First-principles data

Within harmonic transition-state theory on RPBE//rev-vdW-DF2, H2O(ads) → OH(ads) + H(ads) on Mo(110) at a PhEt precoverage of 1.7 nm⁻² (1.75 nm² cell, PhEt: ethylbenzene) (remark: the search may have missed a lower arrangement of the layer) is found to have a log10 of the forward rate coefficient in s⁻¹ at 200 °C of 6.3, a log10 of the forward rate coefficient in s⁻¹ at 300 °C of 7.4, a log10 of the forward rate coefficient in s⁻¹ at 400 °C of 8.2 and a log10 of the site-normalized backward rate constant in s⁻¹ at unit coverages, 300 °C of -1.5.

Within r2SCAN, the recoil ejection of H from the surface of initially clean Cu(111) surface with H at a coverage of 13.7 × 10¹⁴ cm⁻² (outward normal impulse on an outermost hydrogen atom bound to the surface via 3 copper neighbors, 0.66 nm² simulation cell at 0 K) (remark: this method missed its lab check on differences between elements' cohesive energies) is found to have an energy cost of removing a neutral hydrogen atom with all atomic positions fixed of 2.68 eV.

The etch reaction 1/2 Cu2O(s) + H(Me2amd)(g) → Cu(Me2amd)(g) + 0.5 H2O(g) (Me2amd = N,N'-dimethylacetamidinate) of bulk crystalline Cu2O [Pn-3m] was studied in r2SCAN+rVV10, where its overall reaction energy per removed atom equals 2.87 eV.

The reaction HF(g) → HF(surface, split or whole) on initially clean rutile GeO2(110) with 3.7 adsorbed HF molecules per nm² (lateral cell area of 1.07 nm²) was studied in RPBE//r2SCAN+rVV10 (remark: not checked against measurements; sensitive to the slab's thickness), where its integral reaction energy at this coverage, averaged from zero coverage equals -0.94 eV and its average reaction energy from 2.8 per nm² to this coverage equals -0.56 eV.

Within r2SCAN, a substitutional calcium impurity in Os [P6_3/mmc, No. 194] (remark: not checked against measurements) is found to have a Ca defect formation energy (reference: elemental bulk Ca) of 3.33 eV.

Within harmonic transition-state theory on r2SCAN+rVV10//rev-vdW-DF2, the reaction SiH3CH3* → SiH2CH3* + H* on Si-terminated NiSi2(111) precovered with 15.6 Ni per nm² (1.15 nm² cell) (remark: the same calculation in rev-vdW-DF2 missed its lab check on clean surfaces' barriers) is found to have a log10 of the forward rate coefficient in s⁻¹ at 200 °C of 12.8, a log10 of the forward rate coefficient in s⁻¹ at 300 °C of 12.8, a log10 of the forward rate coefficient in s⁻¹ at 400 °C of 12.8, a log10 of the site-normalized backward rate constant in s⁻¹ at unit coverages, 300 °C of 11.3 and a log10 γ at 300 °C, γ = reaction probability per gas-surface collision of 0.0.

The complex formed by a substitutional sulfur impurity and a substitutional sulfur impurity in C [Fd-3m, No. 227] (charge +1, spin 1/2, about C2h symmetry, nucleus: S with 3 C at 1.67 to 1.73 Å and 1 S at 1.70 Å, part of the defect and with the most spin, mean of 2 alike) was studied in PBEsol on HSE06 geometries, where its ³³S NQCC equals 10.5 MHz and its spin-up minus spin-down electron count in the atom's Voronoi cell equals 0.198 electrons.

Within B3LYP-D4/C-PCM with no outer waters, the [AsO2(C2O4)]³⁻ anion in water (trigonal pyramidal, singlet, ligand bound by 1 carboxyl O; ligand, in any protonation state: oxalate) is found to have an As–O_carboxyl bond distance of 2.308 Å and an As–O bond length for the oxo ligand of 1.710 Å.

Within ωB97M-V/SMD//B3LYP-D4, the Si(CF3)(OH)2-OSiH3 + HF Si-O bond-cleavage step in water, on a cluster model of a low-κ film or silane monolayer (3 extra explicit H2O, [etchant] = 1 M, associative pathway) (remark: this method missed its lab check) is found to have an electronic energy of the reactant complex relative to the isolated reactants of -39.2 kJ/mol, an Eel(TS1) − Eel(separated reactants) for Si–F bond formation with 2 H transfers of -30.1 kJ/mol, a ΔEel (separated reactants → INT1 adduct) of -67.1 kJ/mol, an Eel(TS2, H transfer) − Eel(separated reactants) of -42.3 kJ/mol, an electronic energy of the second intermediate (adduct) relative to the isolated reactants of -40.7 kJ/mol and an E_elec(TS3, Si–O cleavage) − ΣE_elec(isolated reactants) of -41.5 kJ/mol.

The complex formed by magnesium substituting for aluminum and magnesium substituting for aluminum in AlN (charge 0, spin 1, about Cs symmetry, nucleus: Al with 4 N at 1.86 to 1.90 Å, 1.87 Å from the atom with the most spin, mean of 2 alike) was studied in HSE06 (remark: the isotropic part lacks core polarization), where its a_iso(²⁷Al) equals -13.5 MHz and its axial part b of the aluminum-27 hyperfine interaction (A∥ = A_iso + 2b) equals 0.45 MHz.

Platinum substituting for aluminum in corundum (Al2O3) (charge 0, spin 1/2, about C1 symmetry, nucleus: O with 4 Al at 1.82 to 2.01 Å, 4.26 Å from the atom with the most spin) was studied in r2SCAN on HSE06 geometries (remark: the sign means little, as η is near 1), where its eQV_zz/h at the ¹⁷O nucleus equals 2.05 MHz.

The complex formed by beryllium substituting for lanthanum and a lanthanum-site vacancy in hexagonal La2O3 [P-3m1, No. 164] (at the energy minimum of the migration path) was studied in HSE06 (remark: the pair may not be bound; a rival form or path lies close; not checked against measurements), where its minimum eigenvalue of the elastic dipole tensor P(q = -4), electron chemical potential at the VBM (positive for a defect that expands the host) equals -3.8 eV, its intermediate principal value of the elastic dipole tensor (positive = expansive) for charge state -4, Fermi level at the VBM equals 4.9 eV and its highest elastic dipole principal value for the defect with charge -4, Fermi level at the top of the valence band (expansion positive) equals 8.7 eV.

Within r2SCAN+rVV10 on rescaled rev-vdW-DF2 geometries, outward migration of hydrogen at the Ru(10-15) stepped surface (H_sub → H_ads between lowest-energy sites, starting depth ≤ 2.15 Å, weakest-bound of 10 adatoms per cell (9.9 nm⁻²), the rest coadsorbed) (remark: not checked against measurements) is found to have an overall activation energy (no ZPE) of 0.35 eV.

Within r2SCAN with semicore states, a Ga atom (bonded to 4 O at 1.82 to 1.95 Å) in amorphous In-Ga oxide (In:Ga = 1:1) (defect-free, quenched sample 5) (remark: such values missed their lab check; a learned potential made the glass) is found to have a nuclear quadrupole coupling constant C_Q of ⁷¹Ga of 27.3 MHz.

Within rev-vdW-DF2//r2SCAN+rVV10, MoO2Cl2 adsorbed on bare anatase TiO2(001) (coverage 0.78 per nm², intact) (remark: not checked against measurements; partly dissociated, with a bond stretched by over 18%; the real surface's reconstruction is left out; the surface is metastable, as it has a lower form; a bond of the surface opens) is found to have an electronic adsorption energy ΔE_ads, exothermic negative of -3.03 eV.

S on O's site next to a vacancy of O in beta-Ga2O3 [C2/m] (charge +1, spin 1/2, on the O site with 3 Ga at a mean 1.91 Å and the O site with 3 Ga at a mean 1.91 Å, about C1 symmetry, nucleus: O with 4 Ga at 1.92 to 2.08 Å, 4.23 Å from the atom with the most spin) was studied in HSE06 (remark: this charge is never the stable one), where its ¹⁷O isotropic hyperfine coupling constant equals -29.7 MHz, its anisotropic ¹⁷O hyperfine coupling constant b (A∥ = a + 2b) equals -3.21 MHz, its eQV_zz/h at the ¹⁷O nucleus equals -2.68 MHz, its η_EFG equals 0.78, its spin-up minus spin-down electron count in the atom's Voronoi cell equals 0.024 electrons and its local s-channel spin population (PAW-sphere projection) equals 0.003 electrons.

Cerium substituting for gallium in ZnInGaO4 [R3m, No. 160] (ordered approximant, net defect charge +1 e, 1×10²⁶ defects/m³, e-ph scattering omitted) was studied in r2SCAN + T-matrix and Boltzmann transport (remark: this method missed its lab check on dopants that give free carriers; the defect's scattering is probably a little low; the real, disordered material conducts heat much less well), where its mean defect scattering rate of 0.5 THz phonons equals 0.021 ns⁻¹, its mean defect scattering rate of 1 THz phonons equals 0.43 ns⁻¹, its mean defect scattering rate of 1.5 THz phonons equals 4.2 ns⁻¹, its mean defect scattering rate of 2 THz phonons equals 48 ns⁻¹, its mean defect scattering rate of 3 THz phonons equals 72 ns⁻¹ and its mean defect scattering rate of 4 THz phonons equals 38 ns⁻¹.

Within harmonic transition-state theory on RPBE//rev-vdW-DF2, the reaction Al(Me-amd)(C2H5)2* → Al(Me-amd)(C2H5)* + C2H5* on Al-terminated NiAl(100) (Me-amd: N,N'-dimethylacetamidinate) is found to have a log10 of the site-normalized backward rate constant in s⁻¹ at unit coverages, 300 °C of 0.1 and a log10 γ at 300 °C, γ = reaction probability per gas-surface collision of -5.1.

V_Si near the interface of SiO2 on the 4H polytype of SiC, (1-100) face (interface 1, 5.5 Å deep in SiC (4H polytype), site with C coordination number 4) was studied in HSE06 (remark: one site in one model; the defect moves or rebonds away from this site), where its net spin magnetic moment in charge state +1 equals 1 μ_B, its shortest C-C distance across the vacancy in charge state +1 equals 1.56 Å and its highest Hirshfeld atomic spin density, on C, q = +1 equals 0.48 μ_B.

An O atom (bonded to 4 In; 3.65 Å from the defect) at an O vacancy (charge 0; the missing O was bonded to 3 In; nearest metals In at 1.9 Å, In at 2.0 Å, In at 2.3 Å, In at 2.5 Å and In at 3.4 Å) in amorphous In2O3 was studied in HSE06 on r2SCAN geometries (remark: such values missed their lab check; a learned potential made the glass; it may ionize in a larger cell; includes a lasting rearrangement of the glass; the sign means little, as η is near 1), where its ¹⁷O NMR quadrupolar coupling parameter C_Q equals 1.91 MHz.

fluorine diffusion along the Σ5 (310)[001] symmetric tilt grain boundary in fcc iridium was studied in RPBE (remark: the same calculation in r2SCAN missed its lab check), where its segregation energy, E_seg, with respect to the most stable bulk site in Ir (negative for attraction) equals -1.65 eV.

Within HSE06, the complex formed by boron substituting for carbon and gallium substituting for silicon in 4H-SiC (lowest-energy configuration for each charge state) (remark: the pair may not be bound; not checked against measurements) is found to have a (-/2-) charge transition level above the VBM of 1.93 eV, a rate of change with pressure of ET − EV for the (-1/-2) level of 4 meV/GPa and a shift per unit pressure of the (-1/-2) trap depth measured from the conduction band edge, EC − ET of -2 meV/GPa.

Within r2SCAN ΔSCF on r2SCAN+rVV10 geometries, a C atom (bonded to 2 H, C and Al, and to Zr of the surface) of intact adsorbed AlEt3 on bare, unpassivated (-111) surface of the monoclinic polymorph of ZrO2 (adsorption density 0.75 nm⁻²) (remark: its lab check passed, but had no case like this) is found to have a C 1s BE (vs. E_vac of the adsorbate-free surface, one-point calibration to experiment) of 288.60 eV.

an O vacancy near the interface of SiO2 on relaxed Si0.25Ge0.75(001) (2.9 Å into the amorphous SiO2 from interface 2, at a site bonded to 2 Si) was studied in r2SCAN (remark: one site in one model; the same calculation in HSE06 missed its lab check), where its U_eff (q = +1) equals -2.62 eV.